We ran r2SCAN+rVV10 on one Fe atom on a free-standing GaS monolayer missing one S atom from its upper face (where it lands from above, in a periodic sheet of 63 atoms) and found that its highest occupied molecular orbital (HOMO) energy with respect to the vacuum on the atom's side of the sheet is -5.24 eV and its lowest unoccupied level relative to vacuum on the atom side is -3.87 eV. We ran hybrid DFT (HSE06) on B on C's site next to B on C's site in 4H-SiC [P63mc] (4H polytype, charge +1, spin 1/2, on the quasi-cubic site of C and the quasi-cubic site of C, about C1 symmetry, nucleus: Si with 2 C at 1.83 to 1.84 Å and 2 B at 1.97 to 1.98 Å, 1.98 Å from the atom with the most spin) (remark: probably depends on the cell's size) and found that its net spin within the atom's Voronoi cell is -0.004 electrons, its atomic s spin population ρ_s (PAW sphere) is -0.002 electrons, its p-projected spin magnetization within the atom's PAW sphere is -0.008 electrons and its d-orbital spin population in the atom's PAW sphere is 0.006 electrons. When an isolated system of one neutral copper atom and one neutral indium atom (lowest electronic state found, head-on collision, by centre-of-mass energy) is calculated with scalar-relativistic LDA (remark: not checked against measurements), the distance of closest approach at 1 eV is 1.808 Å, the distance of closest approach at 3 eV is 1.724 Å, the distance of closest approach at 10 eV is 1.559 Å, the distance of closest approach at 30 eV is 1.350 Å, the distance of closest approach at 100 eV is 1.096 Å and the distance of closest approach at 300 eV is 0.858 Å. When La-Nb co-doped m-HfO₂ (P21/c), 12.5 cat% La and 12.5 cat% Nb (stress-free, one quasi-random Hf24La4Nb4O64 cell) is calculated with hybrid DFT (HSE06) (remark: not checked against measurements), the mean optical dielectric constant is 4.40. We ran optB88-vdW//r2SCAN+rVV10 on an inhibitor layer of hexanethiol (bound by HexSH + OH* → C6H13S* + H2O) on amorphous HfO₂ with 6.7 OH/nm² (1.19 nm² cell) (remark: r2SCAN+rVV10 missed its lab check on layers' densities and losses; one patch of a glass that a learned potential made; the full layer is unfavourable at 200 °C and 100 Pa) and found that its areal density at saturation (limit: no sites left, or further molecules bound more than 0.8 eV less strongly than the first) is 4.2 molecules per nm². We ran DLPNO-CCSD(T)/CBS//B3LYP-D4 plus ωB97M-V/SMD solvation on the aqueous reaction H2O2 + SiH(OH)2(GeH3) → H2O + Si(OH)3(GeH3) (undissociated molecules at 1 mol/L in pure water, no explicit solvent) (remark: checked against only a few measurements) and found that its ΔG_rxn at 25 °C is -459.3 kJ mol⁻¹. We ran TASK on O vacancy near the amorphous HfO₂/amorphous In₃GaZn₂O₈ interface (1.2 Å into the amorphous In3GaZn2O8 from interface 1) (remark: one site in one model; one charge is only metastable; the glass itself may hold the carrier; the defect moves or rebonds away from this site; a lower structure may be missing; the same calculation in HSE06 missed its lab check) and found that its (+2/+1) charge transition level above the VBM of amorphous In₃GaZn₂O₈ is 2.56 eV. We ran scalar-relativistic LDA on an isolated system of one neutral xenon atom and one neutral lanthanum atom (lowest electronic state found, head-on collision, by centre-of-mass energy) (remark: not checked against measurements) and found that its distance of closest approach at 1 eV is 2.577 Å, its distance of closest approach at 3 eV is 2.341 Å, its distance of closest approach at 10 eV is 2.025 Å, its distance of closest approach at 30 eV is 1.715 Å, its distance of closest approach at 100 eV is 1.354 Å and its distance of closest approach at 300 eV is 1.032 Å. We ran HSE06 on r2SCAN geometries on a Ga atom (bonded to 5 O at 1.83 to 2.11 Å) in amorphous phase of In-Ga-Zn-O with 10:1:1 cation stoichiometry (defect-free, quenched sample 2) (remark: such values missed their lab check; a learned potential made the glass) and found that its ⁷¹Ga quadrupolar coupling constant C_Q is 17.1 MHz. We ran DFT (LDA) on an α-In2Se3-type monolayer of In2Se3 in its polar form (the polar form is taken with its fourfold metal below and sixfold above, doped by two symmetric gates, carriers at 300 K, atoms held fixed) (remark: not checked against measurements; rough if the carriers fill a light pocket) and found that its E_F relative to the VBM (p_s = 10×10¹³ cm⁻²) is -42 meV, its E_F relative to the VBM (p_s = 3×10¹³ cm⁻²) is 8 meV, its E_F relative to the VBM (p_s = 1×10¹³ cm⁻²) is 43 meV, its E_F − E_CBM at an electron doping of 1×10¹³ cm⁻² is 117 meV and its E_F − E_CBM at an electron doping of 3×10¹³ cm⁻² is 335 meV. We ran r2SCAN + Landauer transport on hydrogen interstitial impurity at the Σ75 asymmetric boundary in bcc molybdenum ((3 4̄ 0)/(2 1̄1 10), 52.2° misorientation) (site ranked 24 of 210 from the most stable by a learned potential, 0.67 solute atoms per nm²) (remark: this method missed its lab check on pure metals' clean boundaries) and found that its solute contribution to the specific grain boundary resistance is 0.024 fΩ m², its RA product is 0.969 fΩ m², its mean electron reflectivity seen from the (3 4̄ 0) grain is 53.6 %, its mean electron reflectivity seen from the (2 1̄1 10) grain is 52.9 % and its Landauer conductance per unit area is 0.5501 ×10¹⁵ S/m². We ran DFT-PBEsol on zincblende AlN with 50% In cation substitution (stress-free, one quasi-random Al24In24N48 cell) (remark: not checked against measurements) and found that its energy relative to the wurtzite phase is 12.2 meV per formula unit. We ran DFT (r2SCAN) on the 13 O atoms (those within 4 Å of the defect) at interstitial H (charge -1; as H on metal; nearest metals Ga at 1.6 Å, In at 1.9 Å, Ga at 2.7 Å, Zn at 3.1 Å and Ga at 3.2 Å) in amorphous phase of In-Ga-Zn-O with 2:2:1 cation stoichiometry (remark: not checked against measurements; a learned potential made the glass; usually not the lowest form at this charge; without the cell's charged background, about 0.2 eV higher per unit of positive charge) and found that its initial-state ⟨E_B(defect) − E_B(no defect)⟩ for the O 1s level of the same atoms is -0.18 eV. When F on N's site next to F on N's site in wurtzite GaN [P63mc] (charge 0, atom: F with 2 Ga at 1.91 to 2.05 Å and 1 F at 2.46 Å, part of the defect) is calculated with HSE06 ΔSCF on r2SCAN geometries (remark: such values missed their lab check, which had only other elements), the F 1s core-level shift with respect to F_N in the +2 charge state is -2.35 eV. When RuBr₂⁻ formation through loss of neutral CO in DEA to gaseous RuBr₂(CO) is calculated with ωB97M-V//ωB97X-D3(BJ) (remark: not checked against measurements), the thermodynamic energy threshold E_thr at 0 K is -1.68 eV. When the reaction HfCl4 → HfCl3* + Cl* at a full inhibitor layer of trimethoxy(propyl)silane (bound by Si(nPr)(OMe)3 → SiC6H15O3* + ½ H2; 1.9 per nm²) on Ru (0001), bare (1.57 nm² cell, gas at 10 Pa) is calculated with transition-state theory on r2SCAN+rVV10 (remark: not checked against measurements; from a constrained structure, not a true saddle; the inhibitors move aside, over an unknown barrier; the top may be a constrained point on the way into the layer; with estimated vibrations), the base-10 logarithm of the per-site net rate in s⁻¹ at 150 °C, assuming no competing reactions is 3.0, the base-10 logarithm of the per-site net rate in s⁻¹ at 250 °C, assuming no competing reactions is 2.5 and the base-10 logarithm of the per-site net rate in s⁻¹ at 350 °C, assuming no competing reactions is 2.2. When Cu3P [P63cm] (r2SCAN structure) is calculated with HSE06 + Boltzmann transport with a constant mean free path (remark: not checked against measurements), the orbital MR (B ⊥ I, Bλ = 100 T nm, three-axis average) is 7.6 %, the orbital MR (B ⊥ I, Bλ = 1000 T nm, three-axis average) is 160 %, the orbital LMR at B × MFP = 100 T nm (mean of three axes) is 4.3 % and the orbital LMR at B × MFP = 1000 T nm (mean of three axes) is 40 %. We ran transition-state theory on rev-vdW-DF2//r2SCAN+rVV10 on the reaction Si2H6(g) → SiH3* + SiH3* (dissociative adsorption; the two halves go to facing atoms of two dimer rows) at whichever two nearby dimer atoms give the lowest path (bare Si and bare Si) on clean Si(001)-2×1 at an in-plane strain of +3.0% (2.51 nm² cell) (remark: r2SCAN+rVV10 missed its lab check on barriers; a bare dimer is flat rather than buckled in some state; a barrierless path may exist; a spin crossing wasn't calculated; on this stretched face a flat dimer may be lower) and found that its log10(k/s⁻¹) from the adsorbed state at 800 °C is 10.1 and its log10(k/s⁻¹) from the adsorbed state at 1000 °C is 10.5. We ran DFT (r2SCAN) on a Zn atom (bonded to 4 O; 3.40 Å from the defect) at an O vacancy holding one H (charge +1; as H on metal; the missing O was bonded to 1 In, 1 Ga and 2 Zn; nearest metals Ga at 1.9 Å, Zn at 2.0 Å, In at 2.5 Å, Zn at 2.6 Å and Zn at 3.3 Å) in amorphous phase of In-Ga-Zn-O with 1:1:4 cation stoichiometry (remark: not checked against measurements; a learned potential made the glass; without the cell's charged background, about 0.2 eV higher per unit of positive charge; with the core hole its sign may differ) and found that its initial-state chemical shift of the Zn 1s binding energy from its mean in the defect-free film is 0.06 eV and its initial-state zinc 1s core-electron binding energy minus that of the same atom without the defect is 0.05 eV. We ran r2SCAN+rVV10 on perovskite (SrTiO₃)_4 containing 1 Sr-site La and 1 Ti-site Al (lowest arrangement found, (111) film at +2% biaxial strain, space group P1) (remark: not checked against measurements; for one orientation of the dopants) and found that its energy cost of straining the stress-free cell is 54.2 meV per formula unit and its average biaxial stress (+ tensile, − compressive) is 7.3 GPa. We ran DFT (r2SCAN) on an In atom (neighbours O at 2.06, 2.16, 2.27 and 2.36 Å; H at 1.83 and 2.04 Å; nearest metal Zn at 3.38 Å; 1.83 Å from the defect) at an O vacancy holding two H (charge 0; as two H on metals; the missing O was bonded to 4 In; nearest metals In at 2.1 Å, In at 2.1 Å, In at 2.3 Å, In at 2.5 Å and In at 3.5 Å) in amorphous InZnO_x (In/Zn = 1/1) (remark: not checked against measurements; a learned potential made the glass; includes a lasting rearrangement of the glass; with the core hole its sign may differ) and found that its initial-state chemical shift of the In 1s binding energy from its mean in the defect-free film is 0.23 eV and its initial-state indium 1s core-electron binding energy minus that of the same atom without the defect is 0.55 eV. When Cr(CO)₆ on clean Ir(111) (coverage 0.98 per nm², intact) is calculated with vdW-DF2 (remark: the same calculation in r2SCAN+rVV10 missed its lab check; at best metastable, as a reacted form is lower in r2SCAN+rVV10), the binding energy to the surface (negative if bound) is -0.38 eV. We ran PBE0-D3(BJ)//ωB97X-D3(BJ) on the gas-phase dissociative ionization e⁻ + SiCl2(SMe2) → SiCl(SMe2)⁺ + Cl + 2 e⁻ (remark: not checked against measurements) and found that its thermodynamic energy threshold E_thr at 0 K is 10.50 eV. When the gas-phase reaction Pt(MeCp)(CH3)3 → Pt(CH3)2 + cyclo[C(CH3)CHCH(CH3)CHCH] is calculated with RPBE//PBE0-D3(BJ) (remark: the same calculation in ωB97M-V missed its lab check on main-group barriers), the activation enthalpy ΔH‡ at 298 K, one step is 175.0 kJ mol⁻¹.